* Cu4Sr3Zn2 [No. 12]: r2SCAN meta-GGA R at λ = 450 nm 57 %, R at λ = 550 nm 69 %, R at λ = 633 nm 70 %, R at λ = 650 nm 69 %
* Y4PdSeS2 [P2/m]: r2SCAN meta-GGA R at λ = 450 nm 34 %, R at λ = 550 nm 36 %, R at λ = 633 nm 41 %, R at λ = 650 nm 41 %
* LaPt2Ag2 [I4/mmm]: r2SCAN meta-GGA 4d-projected electron count per Ag site in the occupied bands 9.8, DOS-weighted average of E − EF over occupied Ag 4d states -4.66 eV
* Se4SnSr3 [No. 25]: r2SCAN+rVV10 K0 45 GPa
* AuCr4V5 [No. 123]: r2SCAN meta-GGA Curie temperature TC 1310 K, MFA critical temperature Tc 1970 K, Curie–Weiss θ -3230 K, total magnon bandwidth W_mag 718 meV
* FeMnSi [No. 189]: r2SCAN meta-GGA modulus of rigidity (G) 87.2 GPa, Young's modulus 223 GPa, Poisson's ratio (μ) 0.28, ρ 6.36 g cm⁻³, bulk modulus −V(∂P/∂V) 167 GPa, elastic anisotropy index Aᵁ 0.83
* orthorhombic Bi2CaO9Ta2: r2SCAN meta-GGA effective hole mass along the crystallographic c axis 3.8 m_0, hole mass along the b-axis 5.4 m_0, hole eff. mass (a direction) 7.7 m_0
* Au2Cu9Pt [No. 123]: r2SCAN meta-GGA 5d-projected local density of states at the Fermi level per eV per platinum atom 0.19, 3d-projected local density of states at the Fermi level per eV per copper atom 0.077, 5d-projected local density of states at the Fermi level per eV per gold atom 0.052
* S4Sc2Sr [No. 63]: r2SCAN with spin–orbit coupling hole-band spin splitting 0.00 meV, valence-band spin-splitting coefficient α 0.00 eV Å, SOC-induced conduction-band spin splitting 0.00 meV, spin-splitting parameter α of the conduction band 0.00 eV Å
* YRu2Ge2 [I4/mmm]: r2SCAN meta-GGA ε2 at 3 eV excluding the intraband (Drude) term 9.2, ε2 at 5 eV excluding the intraband (Drude) term 8.2
* Nb3Zn2N [P4132]: r2SCAN meta-GGA electric field gradient Vzz at Nb 12.6 ×10²¹ V/m², EFG asymmetry (Nb) 0.28, Nb quadrupolar coupling constant CQ (absolute value) 97.3 MHz, max. NQR freq. (Nb) 16.1 MHz, electric field gradient Vzz at Zn -2.85 ×10²¹ V/m², EFG asymmetry (Zn) 0.00
* Ba3YFe2O9 [P-3m1]: r2SCAN+U C11 233 GPa, C12 83.8 GPa, C13 74.3 GPa, C33 234 GPa, C44 72.5 GPa, C14 14.2 GPa